DFT results

## Ru2Rh4In5Ga [I4mm], +3% uniaxial strain along [110]
HSE06 hybrid DFT results
density of states within about 0.4 eV of the Fermi level: 0.235 states/eV per atom
energy relative to the unstrained cell: 7.397 meV/atom
uniaxial stress, positive in tension: 5.001 GPa

## RhTa [No. 123]
BEEF-vdW results
density of states within about 0.4 eV of the Fermi level: 0.821 states/eV per atom

## Y3ZnIn2 [P4/mmm]
SG4 results
density of states within about 0.4 eV of the Fermi level: 0.613 states/eV per atom

## Ir3RuSr8 [No. 221]
OFR2 results
density of states within about 0.4 eV of the Fermi level: 0.752 states/eV per atom

## GaAs2 [No. 205]
MGGAC results
remark: doubtful
density of states within about 0.4 eV of the Fermi level: 0.485 states/eV per atom

## Ga4NP2As [No. 25]
rSCAN results
density of states within about 0.4 eV of the Fermi level: 0.020 states/eV per atom

## Sn3TaS5Se3 [No. 6], at the lattice parameters of VSn3S5Se3
rVV10 results
density of states within about 0.4 eV of the Fermi level: 0.206 states/eV per atom

## rhombohedral perovskite NiPrO3
GGA-PBEsol results
density of states within about 0.4 eV of the Fermi level: 1.405 states/eV per atom
spin polarisation near the Fermi level: 72.71 %
largest spin moment on one atom: 1.620 μB

## Cu2Mo [No. 63], at the lattice parameters of TiCu2
rev-vdW-DF2 results
density of states within about 0.4 eV of the Fermi level: 0.843 states/eV per atom

## In2B5N6P [No. 160]
rev-vdW-DF2 results
density of states within about 0.4 eV of the Fermi level: 0.143 states/eV per atom

## WB [P21/m]
r2SCAN meta-GGA results
density of states within about 0.4 eV of the Fermi level: 0.365 states/eV per atom

## CuZr4Mg [No. 123]
HISS results
density of states within about 0.4 eV of the Fermi level: 0.475 states/eV per atom

## In2B5N4As3 [No. 8]
HSE06 hybrid DFT results
density of states within about 0.4 eV of the Fermi level: 0.141 states/eV per atom

## AlB2 [No. 191]
r2SCAN+D3(BJ) results
density of states within about 0.4 eV of the Fermi level: 0.114 states/eV per atom
Drude plasma energy (mean over directions): 9.211 eV
Drude plasma energy (in the basal plane): 8.482 eV
Drude plasma energy (along c): 10.52 eV
resistivity times mean free path, ρλ (mean over directions): 9.142 10⁻¹⁶ Ω m²
resistivity times mean free path, ρλ (in the basal plane): 11.07 10⁻¹⁶ Ω m²

## NiHfSi4 [No. 12]
DFT-LDA results
density of states within about 0.4 eV of the Fermi level: 0.344 states/eV per atom

## YLaC4 [No. 65]
HSE06 hybrid DFT results
density of states within about 0.4 eV of the Fermi level: 0.258 states/eV per atom
highest zone-centre vibration of the computed cell: 1752 cm⁻¹
energy of mixing from YC2 and LaC2 in the I4/mmm structure: 48.10 meV/atom